DFT results

Task: estimate the HSE06 result for cubic ScZrMn₄ (F4̄3m) (remark: doubtful).
Answer: polycrystalline longitudinal sound velocity 5.063 km s⁻¹, S-wave velocity of the polycrystalline material 2.940 km s⁻¹ and Debye temperature from elastic wave velocities 360.4 K

Q: What does BLYP give for cubic ordered BaZr₀.₅Ti₀.₅Se₃ (Fm3̄m)?
A: The polycrystalline longitudinal sound velocity is 4.024 km s⁻¹, the S-wave velocity of the polycrystalline material is 2.054 km s⁻¹ and the Debye temperature from elastic wave velocities is 222.4 K.

Q: What does PBEsol give for Co5IrNi2Si4 (I-42m)?
A: The polycrystalline longitudinal sound velocity is 6.012 km s⁻¹, the S-wave velocity of the polycrystalline material is 2.792 km s⁻¹ and the Debye temperature from elastic wave velocities is 406.1 K.

Q: What does PET-OMAD-S (machine-learned potential) give for cubic Y₃AlO (Pm3̄m)?
A: The polycrystalline longitudinal sound velocity is 5.604 km s⁻¹, the S-wave velocity of the polycrystalline material is 3.327 km s⁻¹ and the Debye temperature from elastic wave velocities is 400.3 K.

Q: What does PBEsol give for triclinic ordered Mg₀.₅Zn₀.₅SnP₁.₅Sb₀.₅ (P1)?
A: The polycrystalline longitudinal sound velocity is 4.653 km s⁻¹, the S-wave velocity of the polycrystalline material is 2.512 km s⁻¹ and the Debye temperature from elastic wave velocities is 283.6 K.

Task: estimate the PBEsol result for ZrNb5 (Cmmm).
Answer: polycrystalline longitudinal sound velocity 4.764 km s⁻¹, S-wave velocity of the polycrystalline material 1.685 km s⁻¹ and Debye temperature from elastic wave velocities 217.0 K

Q: What does PBEsol give for monoclinic ordered Ta₀.₅Nb₀.₅Au₅ (C2/m)?
A: The polycrystalline longitudinal sound velocity is 3.547 km s⁻¹, the S-wave velocity of the polycrystalline material is 1.380 km s⁻¹ and the Debye temperature from elastic wave velocities is 180.7 K.

Task: estimate the PBEsol result for tetragonal ordered Zr₁.₅Ti₀.₅AgCu (I4mm).
Answer: polycrystalline longitudinal sound velocity 4.953 km s⁻¹, S-wave velocity of the polycrystalline material 2.533 km s⁻¹ and Debye temperature from elastic wave velocities 326.1 K

Task: estimate the PBEsol result for wurtzite AlAs (P63mc).
Answer: polycrystalline longitudinal sound velocity 5.770 km s⁻¹, S-wave velocity of the polycrystalline material 3.207 km s⁻¹ and Debye temperature from elastic wave velocities 374.4 K
When AlAs (F-43m) is measured, the longitudinal speed of sound is 5.7 km/s (approximate, derived from GaAs/AlAs superlattice line frequencies with elastic model, along growth axis, Raman folded acoustic phonons) and the Debye temperature is 416 K (single crystal).

Q: What does PET-MAD-S 1.6 (machine-learned potential) give for cubic NaRa₂O₆Br (Fm3̄m)?
A: The polycrystalline longitudinal sound velocity is 4.369 km s⁻¹, the S-wave velocity of the polycrystalline material is 2.587 km s⁻¹ and the Debye temperature from elastic wave velocities is 352.4 K.

Q: What does PBEsol give for orthorhombic ordered Ta₀.₅Nb₁.₅Ru₃ (Amm2)?
A: The polycrystalline longitudinal sound velocity is 5.455 km s⁻¹, the S-wave velocity of the polycrystalline material is 2.477 km s⁻¹ and the Debye temperature from elastic wave velocities is 334.7 K.

Q: What does PBEsol give for monoclinic Ta₃MoW₂B₆ (C2)?
A: The polycrystalline longitudinal sound velocity is 6.596 km s⁻¹, the S-wave velocity of the polycrystalline material is 3.887 km s⁻¹ and the Debye temperature from elastic wave velocities is 583.0 K.